DFT results

Calculations on NbWHSe4 (space group #187) with r2SCAN yield a conduction-band density of states effective mass of 2.12 m0, a m*_e along the lightest axis of 0.63 m0, a heaviest principal electron mass of 0.70 m0, a vertical energy gap from the conduction band edge to the next band up of 0.70 eV, a density of states effective mass of holes m_dh of 1.68 m0 and a smallest principal effective mass of holes of 1.03 m0.
Calculations on BaAg2Se2 (space group I41/amd) with r²SCAN+rVV10 yield a conduction-band density of states effective mass of 0.75 m0, a m*_e along the lightest axis of 0.21 m0, a heaviest principal electron mass of 0.86 m0, a vertical energy gap from the conduction band edge to the next band up of 0.28 eV, a density of states effective mass of holes m_dh of 1.78 m0 and a smallest principal effective mass of holes of 0.55 m0.
With r²SCAN+rVV10, we obtain for CuCd2InSe4 (space group I-42m) a conduction-band density of states effective mass of 0.05 m0, a m*_e along the lightest axis of 0.06 m0, a heaviest principal electron mass of 0.06 m0, a vertical energy gap from the conduction band edge to the next band up of 2.20 eV, a density of states effective mass of holes m_dh of 1.60 m0 and a smallest principal effective mass of holes of 0.92 m0.
With r2SCAN, we obtain for Si12O23 (space group #1) a conduction-band density of states effective mass of 0.98 m0, a m*_e along the lightest axis of 0.35 m0, a vertical energy gap from the conduction band edge to the next band up of 0.71 eV, a density of states effective mass of holes m_dh of 1.14 m0, a smallest principal effective mass of holes of 0.38 m0 and a vertical energy spacing from the valence band edge to the next band below of 1.29 eV.